Computed values

At the TASK level, an O vacancy defect near the interface of an amorphous Al2O3 film with a β-Ga2O3(-201) substrate (0.7 Å from interface 2 in a-Al2O3, coordinated by 2 Al and 2 Ga) (remark: one site in one model; a lower structure may be missing; the same calculation in HSE06 missed its lab check) shows a transition level above valence band of β-Ga2O3 (+2/0) of 3.20 eV. At the r²SCAN level, an O vacancy defect near the interface of an amorphous SiO2 film with a β-Ga2O3(-201) substrate (1.4 Å from interface 1 in a-SiO2, coordinated by 2 Si) (remark: one site in one model; not converged with the cell's size; the same calculation in HSE06 missed its lab check) shows a transition level above valence band of β-Ga2O3 (+2/0) of 2.38 eV.